Calculated properties

Task: estimate the LDA result for Pca2₁ HfO2 with 6.25% Sr on cation sites, compensated by vacancies on 3.12% of O sites ((001) film at 0% biaxial strain, one quasi-random Hf30Sr2O62 cell, uniform polarization reversal with oxygen crossing the cation planes, through Pbcm) (remark: the same calculation in r2SCAN+rVV10 missed its lab check; real films switch at far lower fields).
Answer: intrinsic coercive field from the path's steepest slope (forward) 18.9 MV/cm and intrinsic coercive field from the path's steepest slope (backward) 18.9 MV/cm

Task: estimate the PBEsol result for polar orthorhombic ZrO2 (space group Pca2_1) with 6.25% of the cations replaced by Ca and 6.25% by Mo (stress-free, one quasi-random Zr28Ca2Mo2O64 cell, uniform polarization reversal with the polar and spacer layers swapping roles) (remark: the same calculation in r2SCAN+rVV10 missed its lab check; real films switch at far lower fields).
Answer: intrinsic coercive field from the path's steepest slope (forward) 7.1 MV/cm and intrinsic coercive field from the path's steepest slope (backward) 7.8 MV/cm

Q: What does r²SCAN+rVV10 give for polar orthorhombic ZrO2 (space group Pca2_1) with 6.25% of the cations replaced by Ba and 12.5% by Ta (stress-free, one quasi-random Zr26Ta4Ba2O64 cell, uniform polarization reversal with oxygen crossing the cation planes, through Pbcm) (remark: this method missed its lab check; real films switch at far lower fields)?
A: The intrinsic coercive field from the path's steepest slope (forward) is 12.2 MV/cm and the intrinsic coercive field from the path's steepest slope (backward) is 14.4 MV/cm.

Q: What does r²SCAN+rVV10 give for o-HfO2 (Pca2₁, polar) with 3.12% of O sites vacant and uncompensated ((111) film at +2% biaxial strain, Hf32O62 cell, uniform polarization reversal with oxygen crossing the cation planes, through Pbcm) (remark: this method missed its lab check; real films switch at far lower fields)?
A: The intrinsic coercive field from the path's steepest slope (forward) is 17.2 MV/cm and the intrinsic coercive field from the path's steepest slope (backward) is 17.2 MV/cm.

Task: estimate the r2SCAN result for wurtzite ZnO with 8.33% of the anions replaced by Se (stress-free, Zn48O44Se4 cell, uniform polarization reversal through the layered hexagonal structure) (remark: the same calculation in r2SCAN+rVV10 missed its lab check; real films switch at far lower fields).
Answer: intrinsic coercive field from the path's steepest slope (forward) 24.8 MV/cm and intrinsic coercive field from the path's steepest slope (backward) 24.8 MV/cm

Task: estimate the r2SCAN result for wurtzite AlN with Ca on 16.7% of the cation sites and Ti on 16.7% of the cation sites ((0001) film at -3% biaxial strain, one quasi-random Al32Ca8Ti8N48 cell, uniform polarization reversal through the layered hexagonal structure) (remark: the same calculation in r2SCAN+rVV10 missed its lab check; real films switch at far lower fields).
Answer: intrinsic coercive field from the path's steepest slope (forward) 53.3 MV/cm and intrinsic coercive field from the path's steepest slope (backward) 54.8 MV/cm

Q: What does r2SCAN give for Pca2₁ HfO2 with 12.5% Y on cation sites, compensated by vacancies on 3.12% of O sites ((001) film at 0% biaxial strain, one quasi-random Hf28Y4O62 cell, uniform polarization reversal with oxygen crossing the cation planes, through Pbcm) (remark: the same calculation in r2SCAN+rVV10 missed its lab check; real films switch at far lower fields)?
A: The intrinsic coercive field from the path's steepest slope (forward) is 22.0 MV/cm and the intrinsic coercive field from the path's steepest slope (backward) is 31.1 MV/cm.

Q: What does r²SCAN+rVV10 give for magnesium- and zirconium-codoped wurtzite AlN, with 8.33% and 8.33% of cation sites occupied, respectively ((0001) film at +1% biaxial strain, one quasi-random Al40Mg4Zr4N48 cell, uniform polarization reversal through the layered hexagonal structure) (remark: this method missed its lab check; real films switch at far lower fields)?
A: The intrinsic coercive field from the path's steepest slope (forward) is 25.1 MV/cm and the intrinsic coercive field from the path's steepest slope (backward) is 24.5 MV/cm.

Task: estimate the PBEsol result for beryllium- and silicon-codoped wurtzite GaN, with 4.17% and 4.17% of cation sites occupied, respectively (stress-free, one quasi-random Ga44Be2Si2N48 cell, uniform polarization reversal through the layered hexagonal structure) (remark: the same calculation in r2SCAN+rVV10 missed its lab check; real films switch at far lower fields).
Answer: intrinsic coercive field from the path's steepest slope (forward) 37.3 MV/cm and intrinsic coercive field from the path's steepest slope (backward) 37.5 MV/cm

Task: estimate the PBEsol result for Pca2₁ Hf0.5Zr0.5O2 with 12.5% Gd on cation sites, compensated by vacancies on 3.12% of O sites ((001) film at +2% biaxial strain, one quasi-random Hf14Zr14Gd4O62 cell, uniform polarization reversal with oxygen crossing the cation planes, through Pbcm) (remark: the same calculation in r2SCAN+rVV10 missed its lab check; real films switch at far lower fields).
Answer: intrinsic coercive field from the path's steepest slope (forward) 17.4 MV/cm and intrinsic coercive field from the path's steepest slope (backward) 26.9 MV/cm

Q: What does r2SCAN give for polar orthorhombic ZrO2 (space group Pca2_1) with 6.25% of the cations replaced by Mg and 12.5% by Ta (stress-free, one quasi-random Zr26Ta4Mg2O64 cell, uniform polarization reversal with the polar and spacer layers swapping roles) (remark: the same calculation in r2SCAN+rVV10 missed its lab check; another path to the same state is lower; real films switch at far lower fields)?
A: The intrinsic coercive field from the path's steepest slope (forward) is 6.1 MV/cm and the intrinsic coercive field from the path's steepest slope (backward) is 7.6 MV/cm.

Q: What does r2SCAN give for HfO2:(Al,H) in the polar Pca2₁ phase, 6.25% cation-site Al and 3.12% anion-site H (stress-free, one quasi-random Hf30Al2O62H2 cell, uniform polarization reversal with the polar and spacer layers swapping roles) (remark: the same calculation in r2SCAN+rVV10 missed its lab check; another path to the same state is lower; real films switch at far lower fields)?
A: The intrinsic coercive field from the path's steepest slope (forward) is 14.7 MV/cm and the intrinsic coercive field from the path's steepest slope (backward) is 8.7 MV/cm.

Q: What does r²SCAN+rVV10 give for magnesium- and hafnium-codoped wurtzite GaN, with 16.7% and 16.7% of cation sites occupied, respectively ((0001) film at 0% biaxial strain, one quasi-random Ga32Mg8Hf8N48 cell, uniform polarization reversal through the layered hexagonal structure) (remark: this method missed its lab check; real films switch at far lower fields)?
A: The intrinsic coercive field from the path's steepest slope (forward) is 27.6 MV/cm and the intrinsic coercive field from the path's steepest slope (backward) is 27.9 MV/cm.

Q: What does LDA give for wurtzite Zn0.67Mg0.33O:La with 4.17% cation-site substitution and 2.08% of cation sites vacant for charge compensation (stress-free, one quasi-random Zn29Mg16La2O48 cell, uniform polarization reversal through the layered hexagonal structure) (remark: the same calculation in r2SCAN+rVV10 missed its lab check; real films switch at far lower fields)?
A: The intrinsic coercive field from the path's steepest slope (forward) is 9.8 MV/cm and the intrinsic coercive field from the path's steepest slope (backward) is 9.9 MV/cm.

Q: What does LDA give for o-Hf0.5Zr0.5O2 (Pca2₁, polar) with 1.56% of O sites vacant and uncompensated ((111) film at +2% biaxial strain, one quasi-random Hf16Zr16O63 cell, uniform polarization reversal with oxygen crossing the cation planes, through Pbcm) (remark: the same calculation in r2SCAN+rVV10 missed its lab check; real films switch at far lower fields)?
A: The intrinsic coercive field from the path's steepest slope (forward) is 16.5 MV/cm and the intrinsic coercive field from the path's steepest slope (backward) is 17.4 MV/cm.

Task: estimate the r²SCAN+rVV10 result for polar orthorhombic (Pca21) Hf0.5Zr0.5O2 with Ba on 3.12% of the cation sites and compensating vacancies on 1.56% of the O sites ((111) film at +2% biaxial strain, one quasi-random Zr16Hf15BaO63 cell, uniform polarization reversal with oxygen crossing the cation planes, through Pbcm) (remark: this method missed its lab check; real films switch at far lower fields).
Answer: intrinsic coercive field from the path's steepest slope (forward) 16.4 MV/cm and intrinsic coercive field from the path's steepest slope (backward) 15.3 MV/cm

Task: estimate the LDA result for polar orthorhombic (Pca21) HfO2 with Ti on 12.5% of the cation sites ((001) film at 0% biaxial strain, one quasi-random Hf28Ti4O64 cell, uniform polarization reversal with oxygen crossing the cation planes, through Pbcm) (remark: the same calculation in r2SCAN+rVV10 missed its lab check; real films switch at far lower fields).
Answer: intrinsic coercive field from the path's steepest slope (forward) 16.8 MV/cm and intrinsic coercive field from the path's steepest slope (backward) 16.8 MV/cm

Task: estimate the LDA result for polar orthorhombic HfO2 (space group Pca2_1) with 6.25% of the cations replaced by Sc and 3.12% by W (stress-free, one quasi-random Hf29Sc2WO64 cell, uniform polarization reversal with the polar and spacer layers swapping roles) (remark: the same calculation in r2SCAN+rVV10 missed its lab check; another path to the same state is lower; real films switch at far lower fields).
Answer: intrinsic coercive field from the path's steepest slope (forward) 18.7 MV/cm and intrinsic coercive field from the path's steepest slope (backward) 19.8 MV/cm

Q: What does LDA give for polar orthorhombic (Pca21) Hf0.5Zr0.5O2 with Sc on 6.25% of the cation sites and W on 3.12% of the cation sites (stress-free, one quasi-random Zr15Hf14Sc2WO64 cell, uniform polarization reversal with oxygen crossing the cation planes, through Pbcm) (remark: the same calculation in r2SCAN+rVV10 missed its lab check; real films switch at far lower fields)?
A: The intrinsic coercive field from the path's steepest slope (forward) is 16.4 MV/cm and the intrinsic coercive field from the path's steepest slope (backward) is 16.4 MV/cm.

Task: estimate the LDA result for Pca2₁ Hf0.5Zr0.5O2 with 6.25% Al on cation sites, compensated by vacancies on 1.56% of O sites ((001) film at +1% biaxial strain, one quasi-random Hf15Zr15Al2O63 cell, uniform polarization reversal with oxygen crossing the cation planes, through Pbcm) (remark: the same calculation in r2SCAN+rVV10 missed its lab check; real films switch at far lower fields).
Answer: intrinsic coercive field from the path's steepest slope (forward) 18.6 MV/cm and intrinsic coercive field from the path's steepest slope (backward) 16.1 MV/cm

Q: What does r2SCAN give for polar orthorhombic (Pca21) ZrO2 with Sc on 6.25% of the cation sites and V on 6.25% of the cation sites (stress-free, one quasi-random Zr28Sc2V2O64 cell, uniform polarization reversal with oxygen crossing the cation planes, through Pbcm) (remark: the same calculation in r2SCAN+rVV10 missed its lab check; real films switch at far lower fields)?
A: The intrinsic coercive field from the path's steepest slope (forward) is 10.8 MV/cm and the intrinsic coercive field from the path's steepest slope (backward) is 12.6 MV/cm.

Task: estimate the PBEsol result for polar orthorhombic HfO2 (space group Pca2_1) with 6.25% of the cations replaced by Ba and 12.5% by Ta (stress-free, one quasi-random Hf26Ta4Ba2O64 cell, uniform polarization reversal through the tetragonal structure) (remark: the same calculation in r2SCAN+rVV10 missed its lab check; the tetragonal structure is no minimum here, so the path may pass by others; real films switch at far lower fields).
Answer: intrinsic coercive field from the path's steepest slope (forward) 12.6 MV/cm and intrinsic coercive field from the path's steepest slope (backward) 14.7 MV/cm

Task: estimate the r²SCAN+rVV10 result for Ge-doped polar orthorhombic Hf0.75Zr0.25O2 (Pca2₁) with Ge on 6.25% of cation sites (stress-free, one quasi-random Hf23Zr7Ge2O64 cell, uniform polarization reversal with oxygen crossing the cation planes, through Pbcm) (remark: this method missed its lab check; real films switch at far lower fields).
Answer: intrinsic coercive field from the path's steepest slope (forward) 18.6 MV/cm and intrinsic coercive field from the path's steepest slope (backward) 18.7 MV/cm

Q: What does r2SCAN give for polar orthorhombic Hf0.5Zr0.5O2 (Pca2₁) with C on 3.12% of anion sites, charge-compensated by vacancies on 3.12% of O sites (stress-free, one quasi-random Hf16Zr16C2O60 cell, uniform polarization reversal with the polar and spacer layers swapping roles) (remark: the same calculation in r2SCAN+rVV10 missed its lab check; real films switch at far lower fields)?
A: The intrinsic coercive field from the path's steepest slope (forward) is 8.9 MV/cm and the intrinsic coercive field from the path's steepest slope (backward) is 2.9 MV/cm.

Q: What does r²SCAN+rVV10 give for Pca2₁ HfO2 with 6.25% La on cation sites, compensated by vacancies on 1.56% of O sites ((111) film at +2% biaxial strain, one quasi-random Hf30La2O63 cell, uniform polarization reversal with oxygen crossing the cation planes, through Pbcm) (remark: this method missed its lab check; real films switch at far lower fields)?
A: The intrinsic coercive field from the path's steepest slope (forward) is 19.2 MV/cm and the intrinsic coercive field from the path's steepest slope (backward) is 17.7 MV/cm.

Task: estimate the r²SCAN+rVV10 result for Pca2₁ Hf0.5Zr0.5O2 with 3.12% Zn on cation sites, compensated by vacancies on 1.56% of O sites ((111) film at +2% biaxial strain, one quasi-random Zr16Hf15ZnO63 cell, uniform polarization reversal through the tetragonal structure) (remark: this method missed its lab check; the tetragonal structure is distorted; real films switch at far lower fields).
Answer: intrinsic coercive field from the path's steepest slope (forward) 9.6 MV/cm and intrinsic coercive field from the path's steepest slope (backward) 6.8 MV/cm

Task: estimate the PBEsol result for polar orthorhombic Hf0.5Zr0.5O2 (space group Pca2_1) with 6.25% of the cations replaced by La and 6.25% by Ta ((001) film at 0% biaxial strain, one quasi-random Hf14Zr14La2Ta2O64 cell, uniform polarization reversal through the tetragonal structure) (remark: the same calculation in r2SCAN+rVV10 missed its lab check; probably an upper bound; real films switch at far lower fields).
Answer: intrinsic coercive field from the path's steepest slope (forward) 10.1 MV/cm and intrinsic coercive field from the path's steepest slope (backward) 10.1 MV/cm

Task: estimate the LDA result for wurtzite Zn0.67Mg0.33O with Na on 8.33% of the cation sites and compensating vacancies on 4.17% of the O sites (stress-free, one quasi-random Zn28Mg16Na4O46 cell, uniform polarization reversal through the layered hexagonal structure) (remark: the same calculation in r2SCAN+rVV10 missed its lab check; real films switch at far lower fields).
Answer: intrinsic coercive field from the path's steepest slope (forward) 10.9 MV/cm and intrinsic coercive field from the path's steepest slope (backward) 10.8 MV/cm

Q: What does r2SCAN give for Pca2₁ HfO2 with 6.25% Er on cation sites, compensated by vacancies on 1.56% of O sites ((111) film at -2% biaxial strain, one quasi-random Hf30Er2O63 cell, uniform polarization reversal with oxygen crossing the cation planes, through Pbcm) (remark: the same calculation in r2SCAN+rVV10 missed its lab check; real films switch at far lower fields)?
A: The intrinsic coercive field from the path's steepest slope (forward) is 18.0 MV/cm and the intrinsic coercive field from the path's steepest slope (backward) is 17.6 MV/cm.

Task: estimate the PBEsol result for polar orthorhombic ZrO2 (space group Pca2_1) with 6.25% of the cations replaced by Zn and 6.25% by Mo (stress-free, one quasi-random Zr28Zn2Mo2O64 cell, uniform polarization reversal with oxygen crossing the cation planes, through Pbcm) (remark: the same calculation in r2SCAN+rVV10 missed its lab check; real films switch at far lower fields).
Answer: intrinsic coercive field from the path's steepest slope (forward) 12.8 MV/cm and intrinsic coercive field from the path's steepest slope (backward) 11.7 MV/cm

Q: What does LDA give for polar orthorhombic (Pca21) Hf0.5Zr0.5O2 with S on 1.56% of the anion sites (stress-free, one quasi-random Hf16Zr16O63S cell, uniform polarization reversal through the tetragonal structure) (remark: the same calculation in r2SCAN+rVV10 missed its lab check; real films switch at far lower fields)?
A: The intrinsic coercive field from the path's steepest slope (forward) is 15.1 MV/cm and the intrinsic coercive field from the path's steepest slope (backward) is 14.7 MV/cm.

Q: What does r²SCAN+rVV10 give for Pca2₁ HfO2 with 12.5% Al on cation sites, compensated by vacancies on 3.12% of O sites ((001) film at 0% biaxial strain, one quasi-random Hf28Al4O62 cell, uniform polarization reversal with oxygen crossing the cation planes, through Pbcm) (remark: this method missed its lab check; a more distorted form of the stress-free polar phase is lower; real films switch at far lower fields)?
A: The intrinsic coercive field from the path's steepest slope (forward) is 19.4 MV/cm and the intrinsic coercive field from the path's steepest slope (backward) is 18.4 MV/cm.